{"formula": "CsIF", "sg": "I4/mmm", "case": "(110) surface, 12.3 Å film", "xc": "HSE12", "calculated band gap [eV]": 3.61}
{"formula": "strontium pyrotantalate", "sg": "Cmcm", "case": "point defect As_O (site 4 of 5), 1 out of 28", "xc": "r2SCAN0", "remark": "doubtful", "calculated widest gap near the Fermi level [eV]": 2.606, "experimental value": "undoped Sr2Ta2O7 (Cmcm): band gap 4.6 eV (powder)"}
{"formula": "AlLa6Te2", "sg": "P-62m", "xc": "GGA-PBEsol", "bulk modulus [GPa]": 52}
{"formula": "manganese aluminum", "sg": "P4/mmm", "xc": "HSE", "density of states within about 0.4 eV of the Fermi level [states/eV per atom]": 0.443, "spin polarisation near the Fermi level [%]": -44.91, "largest spin moment on one atom [μB]": 3.506, "experimental value": "MnAl (τ, P4/mmm): ordered moment 1.94 μB (for Mn)"}
{"formula": "K5AuO2Te", "sg": "P4/mmm", "xc": "MACE-MPA-0 (machine-learned potential)", "shear modulus (Hill average) [GPa]": 11.88, "Young's modulus (Hill average) [GPa]": 30.48, "elastic constant C11 [GPa]": 42.82, "elastic constant C12 [GPa]": 8.54, "elastic constant C13 [GPa]": 14.28, "elastic constant C33 [GPa]": 53.66}
{"formula": "Zn3PdY3Si2", "sg": "P-62m", "case": "(10-10) surface plane, 11.7-Å-thick slab", "xc": "r2SCAN+SOC", "work function [eV]": 2.98}
{"formula": "Zr2S3", "sg": "C2/m", "case": "(010) surface, 16.1 Å film", "xc": "r2SCAN+SOC", "remark": "doubtful: it includes the strain energy of another functional's geometry", "surface energy [J/m2]": 0.75}
{"formula": "CaPtGa", "sg": "P-6m2", "xc": "PET-MAD-S 1.6 (machine-learned potential)", "lowest optical phonon at the zone centre (negative if imaginary) [cm⁻¹]": 107.4}